Crystal	System	Functional	Remark	E_B(Pt 4f7/2) (E_F = 0, calibrated to one experimental line) [eV]	Pt 4f7/2 core-level shift with respect to the substrate line [eV]	Pt 4f7/2 initial-state shift vs. the substrate line [eV]	Final-state relaxation term in BE(Pt 4f7/2) − BE(substrate Pt 4f7/2) [eV]
clean Pt(111)	surface Pt atom (bonded to 9 Pt, and to Cl of the adsorbate; level with the adsorbate-free surface's top heavy atom; one of 3 alike) beside reacted SiMe3Cl (split into C3H9Si (on Pt) and Cl (on Pt)), θ = 0.94 nm⁻²	r2SCAN ΔSCF on r2SCAN+rVV10 geometries	its lab check passed, but had no case like this; other products may be lower	70.97	-0.09	-0.22	0.13